Relaxed structures from a DFT study of Co on Al's site in LaAlO3 (R-3c)

They can include metastable forms and reference structures, such as a clean host or a free molecule. Learned potentials proposed many of the starting structures, and made any amorphous part.

A periodic cell (Al31CoLa32O96), relaxed in HSE06:
160
Lattice="0 0 -13.0697 0 -12.3752 4.3566 -10.7172 6.1876 4.3566" pbc="T T T"
O -1.245 -7.122 -9.801
La -2.678 -4.637 -9.801
O -0.184 -4.641 -9.801
O -3.927 -2.478 -9.8
O -1.247 -2.161 -9.804
O -2.863 0.002 -9.802
Al 0.001 -12.374 -8.712
Al -0.001 -3.092 -8.714
O -1.437 -8.668 -7.624
O -2.494 -6.187 -7.624
La 0.001 -6.185 -7.624
O -4.112 -4.026 -7.624
O -1.433 -3.706 -7.624
O -5.177 -1.547 -7.625
La -2.682 -1.548 -7.625
O -6.792 0.613 -7.623
O -1.433 0.614 -7.62
O -4.112 0.934 -7.626
O -7.851 3.093 -7.626
O -9.467 5.255 -7.623
Al -0.012 -9.277 -6.543
Al -2.68 -4.64 -6.535
Al -5.359 0 -6.535
Al -0.009 -0.008 -6.527
Al -8.035 4.629 -6.543
O -1.245 -10.212 -5.444
O -3.926 -9.895 -5.448
O -5.543 -7.735 -5.443
La -2.682 -7.733 -5.445
O -0.185 -7.735 -5.448
O -3.928 -5.573 -5.445
O -6.606 -5.258 -5.447
O -1.247 -5.255 -5.446
O -8.219 -3.093 -5.445
La -5.362 -3.096 -5.448
O -2.865 -3.094 -5.445
O -6.605 -0.933 -5.443
O -1.247 -0.937 -5.443
O -9.285 -0.615 -5.448
O -3.925 -0.612 -5.449
La -8.038 1.545 -5.445
O -5.543 1.548 -5.446
O -9.284 3.708 -5.448
Al -2.679 -10.827 -4.356
Al -5.36 -6.186 -4.355
Al 0 -6.187 -4.357
Al -8.038 -1.548 -4.355
Al -2.68 -1.546 -4.357
Al -5.36 3.095 -4.356
La -5.355 -9.281 -3.269
O -2.497 -9.28 -3.268
O -4.111 -7.118 -3.267
O -6.791 -6.801 -3.264
O -1.432 -6.8 -3.268
O -10.535 -4.64 -3.264
O -5.177 -4.636 -3.269
La -2.68 -4.642 -3.267
O -6.792 -2.478 -3.262
O -1.435 -2.48 -3.265
O -9.474 -2.163 -3.269
O -4.112 -2.155 -3.27
O -7.857 0.001 -3.269
La -5.361 0.004 -3.269
O -2.494 0.002 -3.268
O -9.472 2.163 -3.266
O -4.112 2.162 -3.267
O -6.792 2.481 -3.269
O -10.535 4.644 -3.269
La -8.039 -4.64 -3.245
Al -2.68 -7.734 -2.178
Al -5.35 -3.084 -2.186
Al 0 -3.093 -2.178
Al -8.038 1.548 -2.178
Al -2.679 1.548 -2.179
La -2.68 -10.826 -1.09
O -0.183 -10.832 -1.088
O -3.928 -8.668 -1.089
O -6.608 -8.348 -1.09
O -1.248 -8.35 -1.09
La -10.71 -6.181 -1.082
O -8.239 -6.19 -1.091
La -5.368 -6.184 -1.082
O -2.863 -6.187 -1.088
La -0.004 -6.187 -1.088
O -6.595 -4.04 -1.09
O -1.247 -4.026 -1.087
O -9.278 -3.691 -1.093
O -3.927 -3.706 -1.093
La -8.037 -1.556 -1.082
O -5.542 -1.549 -1.088
La -2.677 -1.545 -1.088
O -0.183 -1.546 -1.089
O -9.285 0.614 -1.088
O -3.926 0.614 -1.089
O -6.605 0.932 -1.091
La -10.716 3.091 -1.088
O -8.22 3.094 -1.087
La -5.361 3.093 -1.09
Al 0.001 -9.281 -0.002
Co -8.038 -4.64 0
Al -2.68 -4.641 0
Al -5.359 0 0
O -1.432 -9.895 1.088
La -8.04 -7.724 1.082
O -5.175 -7.733 1.091
La -2.677 -7.735 1.088
O -6.798 -5.589 1.093
O -1.434 -5.573 1.091
O -4.114 -5.255 1.087
O -9.482 -5.24 1.09
La -10.709 -3.097 1.082
O -7.838 -3.09 1.09
La -5.367 -3.099 1.082
O -2.497 -3.094 1.089
La -0.003 -3.092 1.089
O -9.469 -0.932 1.09
O -4.113 -0.932 1.09
O -6.793 -0.613 1.091
O -1.433 -0.615 1.087
O -10.534 1.548 1.089
O -5.176 1.548 1.087
La -2.682 1.544 1.088
La -8.039 1.551 1.088
O -6.792 3.71 1.091
O -9.472 4.028 1.086
Al -5.347 -6.19 2.186
Al 0 -6.187 2.178
Al -8.042 -1.534 2.186
Al -2.68 -1.546 2.178
Al -5.359 3.095 2.178
La -8.038 -4.64 3.244
O -1.248 -11.441 3.268
O -2.865 -9.281 3.267
O -6.603 -7.117 3.269
O -9.285 -6.802 3.262
O -3.922 -6.799 3.267
O -5.541 -4.64 3.264
O -9.286 -2.479 3.264
O -6.61 -2.159 3.266
O -8.225 0.003 3.269
La -5.357 0 3.267
O -6.605 2.159 3.267
O -9.284 2.482 3.266
Al -8.038 -7.733 4.355
Al -2.68 -7.734 4.356
Al -5.36 -3.094 4.355
Al -8.038 1.548 4.356
O -4.114 -8.346 5.445
La -10.715 -6.184 5.448
O -7.858 -6.188 5.445
La -5.363 -6.186 5.448
O -9.471 -4.022 5.447
O -6.789 -3.709 5.445
O -10.534 -1.545 5.443
La -8.038 -1.55 5.448
O -9.472 0.936 5.446
Al -8.038 -4.64 6.535
La -8.039 -7.73 7.622
O -9.287 -5.571 7.625
La -10.714 -3.094 7.622

A periodic cell (Al31CoLa32O96, charge -1, net moment 3 μB), relaxed in HSE06:
160
Lattice="0 0 -13.0697 0 -12.3752 4.3566 -10.7172 6.1876 4.3566" pbc="T T T"
O -1.138 -7.122 -9.864
La -0.021 -9.274 -9.782
La -2.679 -4.645 -9.791
O -0.182 -4.633 -9.795
O -1.245 -2.161 -9.806
La -5.351 -0.003 -9.802
O -2.859 -0.005 -9.797
La 0.001 -0.008 -9.799
Al -2.676 1.545 -8.708
Al -10.711 6.181 -8.711
O -1.381 -8.766 -7.561
La -0.021 -6.196 -7.643
O -2.442 -6.088 -7.57
O -4.118 -4.016 -7.628
O -6.792 -3.701 -7.62
O -1.422 -3.655 -7.599
O -5.172 -1.543 -7.623
La -2.684 -1.539 -7.621
O -6.801 0.601 -7.622
O -1.445 0.606 -7.602
O -4.118 0.933 -7.628
O -7.835 3.094 -7.625
O -9.466 5.233 -7.633
Al -2.675 -4.611 -6.517
Al -5.359 0.001 -6.535
Al 0 0 -6.534
Al -8.036 4.641 -6.534
La -2.68 -7.739 -5.5
O -9.236 -0.598 -5.471
O -5.556 1.551 -5.461
O -1.216 -10.24 -5.401
O -3.919 -9.905 -5.445
O -5.576 -7.753 -5.398
O -0.183 -7.727 -5.442
O -3.936 -5.579 -5.446
O -6.61 -5.258 -5.443
O -1.244 -5.22 -5.405
O -8.223 -3.097 -5.443
La -5.366 -3.101 -5.447
O -2.887 -3.088 -5.438
O -1.239 -0.951 -5.446
O -6.584 -0.943 -5.435
O -3.916 -0.6 -5.448
La -8.033 1.553 -5.445
O -9.282 3.704 -5.449
Al -5.361 -6.19 -4.354
Al -0.001 -6.185 -4.354
Al -8.033 -1.546 -4.359
Al -2.679 -1.547 -4.356
Al -10.714 3.1 -4.353
Al -5.357 3.09 -4.359
La -5.349 -9.276 -3.266
O -2.502 -9.282 -3.266
La -0.009 -9.275 -3.267
O -4.11 -7.112 -3.261
O -1.427 -6.805 -3.262
La -2.68 -4.653 -3.268
La -8.03 -4.641 -3.268
O -5.172 -4.633 -3.276
O -6.793 -2.483 -3.262
O -1.443 -2.495 -3.265
O -9.465 -2.157 -3.273
O -4.12 -2.143 -3.267
O -7.849 -0.001 -3.266
La -5.365 -0.001 -3.269
O -2.471 -0.006 -3.275
O -4.114 2.125 -3.308
O -9.469 2.161 -3.267
O -6.791 2.476 -3.27
La -8.033 4.632 -3.264
O -10.514 4.657 -3.28
O -6.792 -6.785 -3.248
O -10.495 -4.675 -3.245
Al -2.679 -7.735 -2.178
Al -10.696 -3.114 -2.159
Al -5.358 -3.095 -2.179
Al 0 -3.095 -2.178
Al -8.038 1.547 -2.178
Al -2.684 1.517 -2.196
La -2.679 -10.817 -1.088
O -0.187 -10.836 -1.081
O -3.932 -8.665 -1.094
O -1.248 -8.358 -1.095
O -6.609 -8.345 -1.085
O -8.239 -6.188 -1.087
La -5.349 -6.194 -1.089
O -2.856 -6.187 -1.091
La -0.009 -6.193 -1.09
O -6.596 -4.046 -1.09
O -1.241 -4.027 -1.084
O -9.266 -3.693 -1.086
O -3.913 -3.7 -1.11
O -5.561 -1.563 -1.076
La -2.675 -1.555 -1.091
O -0.186 -1.551 -1.089
La -8.042 -1.538 -1.092
O -9.285 0.617 -1.086
O -3.936 0.561 -1.114
O -6.607 0.932 -1.09
La -10.71 3.095 -1.087
O -8.226 3.094 -1.091
Al -8.038 -4.641 0
Al -2.683 -4.639 -0.005
Al -5.362 -0.007 -0.003
Al -8.043 4.64 0.003
O -4.143 -5.23 1.045
O -1.423 -9.89 1.089
O -5.176 -7.742 1.086
La -2.678 -7.731 1.144
O -6.81 -5.589 1.087
O -1.439 -5.564 1.089
O -9.48 -5.236 1.09
O -7.837 -3.094 1.087
La -5.359 -3.086 1.086
O -2.5 -3.09 1.085
La -0.007 -3.092 1.089
O -9.466 -0.937 1.085
O -4.114 -0.933 1.093
O -6.793 -0.611 1.093
O -1.431 -0.617 1.09
O -10.52 1.542 1.105
La -8.042 1.54 1.089
O -5.176 1.539 1.082
O -6.84 3.691 1.115
O -9.491 4.037 1.079
Al -5.38 -6.168 2.159
Al -8.039 -1.547 2.178
Al -2.679 -1.547 2.178
Al -5.386 3.083 2.198
O -2.917 -9.382 3.214
O -3.977 -6.703 3.205
O -5.581 -4.607 3.246
O -9.284 -2.497 3.248
O -1.241 -11.454 3.272
La -5.337 -9.273 3.287
O -6.611 -7.125 3.274
O -9.283 -6.799 3.262
La -8.045 -4.64 3.268
O -3.927 -2.477 3.267
O -6.61 -2.139 3.276
O -8.241 -0.001 3.269
O -6.601 2.134 3.272
O -9.275 2.492 3.265
Co -2.679 -7.735 4.357
Al -10.714 -3.092 4.354
Al -5.364 -3.087 4.354
Al -8.038 1.547 4.357
La -2.68 -10.824 5.435
La -10.71 -6.181 5.447
O -7.853 -6.185 5.443
La -5.337 -6.195 5.426
O -9.466 -4.024 5.444
La -8.035 -1.551 5.445
O -10.499 -1.529 5.399
O -9.475 0.959 5.441
O -4.221 -8.348 5.508
Al -8.038 -4.641 6.535
Al -10.69 0.01 6.516
La -8.041 -7.731 7.625
O -9.284 -5.581 7.62

A periodic cell (Al31CoLa32O96, charge -1, net moment 3 μB), relaxed in DD-r2SCAN (22.6% exact exchange):
160
Lattice="0 0 -13.0462 0 -12.3347 4.3487 -10.6821 6.1673 4.3487" pbc="T T T"
La -0.026 -9.239 -9.766
O -1.156 -7.061 -9.846
La -2.672 -4.635 -9.775
O -0.15 -4.613 -9.783
O -3.93 -2.442 -9.784
O -1.257 -2.177 -9.786
La -5.336 -0.002 -9.785
O -2.821 -0.002 -9.782
La 0 -0.006 -9.782
Al -2.669 1.54 -8.692
Al -10.678 6.162 -8.695
La -0.026 -6.178 -7.627
O -2.475 -6.071 -7.55
O -4.091 -3.975 -7.613
O -6.756 -3.716 -7.607
O -1.404 -3.676 -7.59
O -5.188 -1.538 -7.608
La -2.675 -1.535 -7.609
O -6.761 0.628 -7.609
O -1.423 0.63 -7.593
O -4.087 0.902 -7.612
O -7.845 3.083 -7.609
O -9.421 5.244 -7.618
O -1.356 -8.702 -7.548
Al -2.668 -4.596 -6.504
Al -5.342 0.001 -6.523
Al -0.001 0.001 -6.522
Al -8.011 4.626 -6.522
La -2.672 -7.712 -5.484
O -9.226 -0.622 -5.456
O -5.507 1.547 -5.451
O -1.233 -10.177 -5.396
O -3.926 -9.899 -5.429
O -5.526 -7.721 -5.396
O -0.149 -7.702 -5.43
O -3.939 -5.528 -5.429
O -6.604 -5.264 -5.432
O -1.255 -5.231 -5.397
O -8.167 -3.084 -5.435
La -5.348 -3.089 -5.437
O -2.843 -3.075 -5.43
O -6.582 -0.911 -5.427
O -1.253 -0.915 -5.435
O -3.922 -0.626 -5.436
La -8.009 1.547 -5.433
O -9.268 3.723 -5.437
Al -8.007 -1.54 -4.351
Al -5.342 3.081 -4.351
Al -5.345 -6.168 -4.345
Al -0.001 -6.164 -4.345
Al -2.671 -1.541 -4.348
Al -10.68 3.09 -4.346
O -2.524 -9.253 -3.257
La -5.334 -9.247 -3.26
La -0.008 -9.246 -3.26
O -4.082 -7.065 -3.257
O -1.408 -6.809 -3.258
La -8.006 -4.625 -3.263
O -5.188 -4.621 -3.263
La -2.672 -4.634 -3.261
O -1.421 -2.457 -3.261
O -6.754 -2.448 -3.259
O -9.414 -2.178 -3.264
O -4.09 -2.168 -3.261
O -7.853 -0.001 -3.258
La -5.348 -0.001 -3.262
O -2.5 -0.008 -3.266
O -4.088 2.148 -3.299
O -9.424 2.179 -3.262
O -6.755 2.442 -3.264
O -10.514 4.638 -3.269
La -8.009 4.618 -3.258
O -6.755 -6.793 -3.245
O -10.495 -4.658 -3.24
Al -2.671 -7.709 -2.174
Al -10.661 -3.102 -2.155
Al -5.342 -3.084 -2.175
Al -0.001 -3.084 -2.174
Al -8.012 1.542 -2.174
Al -2.675 1.513 -2.193
La -2.671 -10.783 -1.086
O -0.154 -10.797 -1.084
O -3.934 -8.608 -1.09
O -1.261 -8.353 -1.09
O -6.604 -8.344 -1.084
O -8.178 -6.166 -1.087
La -5.335 -6.172 -1.088
O -2.819 -6.165 -1.091
La -0.008 -6.171 -1.088
O -6.593 -3.999 -1.086
O -1.255 -3.984 -1.084
O -9.254 -3.71 -1.082
O -3.919 -3.713 -1.103
O -5.511 -1.553 -1.079
La -8.016 -1.534 -1.09
La -2.668 -1.547 -1.087
O -0.155 -1.545 -1.088
O -9.27 0.643 -1.084
O -3.939 0.593 -1.106
O -6.601 0.905 -1.086
La -10.677 3.085 -1.086
O -8.171 3.086 -1.09
Al -8.012 -4.625 0
Al -2.674 -4.623 -0.005
Al -5.344 -0.006 -0.002
Al -8.017 4.625 0.003
O -4.11 -5.241 1.048
O -1.404 -9.89 1.082
O -5.193 -7.716 1.082
La -2.671 -7.706 1.136
O -6.77 -5.541 1.083
O -1.416 -5.519 1.081
O -9.432 -5.251 1.087
O -7.847 -3.084 1.088
La -5.342 -3.077 1.085
O -2.521 -3.081 1.086
La -0.006 -3.081 1.088
O -9.421 -0.906 1.085
O -4.085 -0.906 1.09
O -6.756 -0.639 1.089
O -1.412 -0.641 1.088
O -10.518 1.537 1.104
La -8.015 1.537 1.085
O -5.193 1.53 1.087
O -6.798 3.706 1.108
O -9.443 3.995 1.079
Al -5.364 -6.148 2.156
Al -8.013 -1.541 2.174
Al -2.671 -1.541 2.175
Al -5.369 3.073 2.194
O -2.867 -9.346 3.202
O -3.986 -6.715 3.2
O -5.53 -4.592 3.241
O -9.269 -2.458 3.246
O -1.252 -11.443 3.265
La -5.316 -9.24 3.279
O -6.61 -7.072 3.265
O -9.271 -6.802 3.26
La -8.018 -4.625 3.264
O -6.604 -2.16 3.27
O -8.179 0.001 3.261
O -6.598 2.16 3.268
O -9.263 2.457 3.261
Co -2.671 -7.709 4.349
Al -10.68 -3.082 4.346
Al -5.347 -3.077 4.347
Al -8.012 1.542 4.349
La -2.671 -10.783 5.427
La -10.677 -6.162 5.438
O -7.858 -6.166 5.436
La -5.317 -6.178 5.419
O -9.42 -3.986 5.433
O -10.499 -1.529 5.397
La -8.01 -1.545 5.436
O -9.427 0.924 5.43
O -4.187 -8.356 5.499
Al -8.012 -4.625 6.524
Al -10.656 0.012 6.504
La -8.015 -7.705 7.611
O -9.269 -5.534 7.608

A periodic cell (Al31CoLa32O96, charge -1, net moment 3 μB), relaxed in r2SCAN:
160
Lattice="0 0 -13.1111 0 -12.3986 4.3704 -10.7375 6.1993 4.3704" pbc="T T T"
O -1.158 -7.11 -9.894
La -0.029 -9.287 -9.813
La -2.685 -4.658 -9.823
O -0.162 -4.639 -9.83
O -1.259 -2.18 -9.835
La -5.364 -0.002 -9.833
O -2.845 -0.003 -9.83
La 0 -0.007 -9.83
Al -2.682 1.548 -8.735
Al -10.733 6.194 -8.738
La -0.029 -6.21 -7.667
O -4.116 -4.005 -7.652
O -4.115 0.916 -7.651
O -9.474 5.262 -7.657
O -1.373 -8.759 -7.588
O -2.475 -6.103 -7.592
O -6.795 -3.726 -7.644
O -1.416 -3.685 -7.627
O -5.203 -1.546 -7.646
La -2.689 -1.542 -7.647
O -6.803 0.621 -7.647
O -1.437 0.625 -7.63
O -7.873 3.1 -7.647
Al -5.37 0.001 -6.555
Al -0.001 0.001 -6.554
Al -8.053 4.65 -6.554
Al -2.682 -4.619 -6.536
O -3.94 -9.941 -5.458
La -2.686 -7.753 -5.519
O -0.162 -7.741 -5.46
O -3.954 -5.567 -5.46
O -6.634 -5.283 -5.459
O -8.22 -3.1 -5.462
La -5.377 -3.105 -5.464
O -2.87 -3.091 -5.456
O -6.61 -0.925 -5.453
O -1.253 -0.932 -5.463
O -9.269 -0.616 -5.485
O -3.936 -0.618 -5.463
La -8.05 1.556 -5.46
O -5.546 1.556 -5.478
O -9.312 3.732 -5.465
O -1.233 -10.238 -5.422
O -5.565 -7.763 -5.422
O -1.258 -5.248 -5.424
Al -5.372 -6.201 -4.367
Al -0.002 -6.196 -4.368
Al -8.05 -1.549 -4.372
Al -2.685 -1.549 -4.37
Al -10.735 3.106 -4.367
Al -5.369 3.097 -4.372
La -5.361 -9.294 -3.275
O -2.527 -9.301 -3.274
La -0.009 -9.293 -3.276
O -4.108 -7.109 -3.273
O -6.795 -6.818 -3.26
O -1.42 -6.836 -3.273
O -10.539 -4.682 -3.255
La -2.685 -4.66 -3.278
La -8.048 -4.65 -3.28
O -5.203 -4.644 -3.282
O -6.795 -2.47 -3.274
O -1.434 -2.481 -3.276
O -9.472 -2.18 -3.282
O -4.117 -2.167 -3.277
O -7.884 -0.001 -3.274
La -5.376 0 -3.278
O -2.5 -0.008 -3.283
O -4.113 2.15 -3.316
O -9.477 2.182 -3.278
O -6.794 2.463 -3.28
La -8.05 4.641 -3.274
O -10.557 4.663 -3.287
Al -2.685 -7.749 -2.185
Al -10.716 -3.119 -2.165
Al -5.37 -3.1 -2.186
Al -0.001 -3.1 -2.185
Al -2.688 1.52 -2.204
Al -8.054 1.55 -2.185
O -0.167 -10.854 -1.088
La -2.685 -10.838 -1.092
O -3.95 -8.662 -1.096
O -6.633 -8.377 -1.088
O -1.262 -8.388 -1.096
O -8.233 -6.198 -1.092
La -5.361 -6.204 -1.094
O -2.843 -6.197 -1.095
La -0.009 -6.204 -1.094
O -6.621 -4.032 -1.092
O -1.256 -4.015 -1.089
O -9.296 -3.718 -1.087
O -3.934 -3.723 -1.11
O -5.551 -1.563 -1.083
La -2.682 -1.556 -1.093
O -0.167 -1.552 -1.094
La -8.058 -1.541 -1.095
O -9.313 0.637 -1.089
O -3.954 0.586 -1.113
O -6.63 0.918 -1.091
La -10.732 3.101 -1.091
O -8.223 3.102 -1.095
Al -8.054 -4.649 0
Al -2.688 -4.647 -0.004
Al -5.372 -0.005 -0.002
Al -8.058 4.649 0.003
O -1.416 -9.93 1.091
O -5.208 -7.756 1.09
La -2.684 -7.745 1.15
O -6.811 -5.58 1.088
O -1.43 -5.557 1.089
O -9.487 -5.267 1.093
O -4.137 -5.26 1.053
O -7.875 -3.1 1.093
La -5.37 -3.092 1.09
O -2.525 -3.096 1.09
La -0.007 -3.097 1.093
O -9.475 -0.921 1.088
O -4.111 -0.919 1.095
O -6.796 -0.631 1.096
O -1.424 -0.636 1.093
O -10.562 1.545 1.109
La -8.058 1.545 1.091
O -5.208 1.54 1.09
O -6.839 3.716 1.115
O -9.498 4.025 1.084
Al -5.392 -6.18 2.166
Al -8.055 -1.55 2.185
Al -2.685 -1.549 2.186
Al -5.397 3.088 2.206
O -2.895 -9.394 3.223
O -3.997 -6.739 3.219
O -1.254 -11.493 3.282
La -5.341 -9.287 3.298
O -6.636 -7.118 3.283
O -9.312 -6.828 3.275
La -8.06 -4.648 3.281
O -5.569 -4.616 3.256
O -9.313 -2.48 3.261
O -3.946 -2.463 3.278
O -6.634 -2.161 3.287
O -8.235 0.001 3.278
O -6.626 2.16 3.284
O -9.305 2.48 3.277
Co -2.685 -7.749 4.371
Al -10.736 -3.098 4.368
Al -5.375 -3.093 4.369
Al -8.054 1.55 4.371
La -5.342 -6.211 5.443
O -10.543 -1.535 5.423
La -2.685 -10.84 5.453
O -4.212 -8.388 5.525
La -10.731 -6.193 5.465
O -7.888 -6.198 5.463
O -9.474 -4.015 5.46
La -8.051 -1.554 5.464
O -9.482 0.94 5.457
Al -10.711 0.013 6.536
Al -8.054 -4.649 6.556
La -8.056 -7.744 7.648
O -9.313 -5.572 7.645
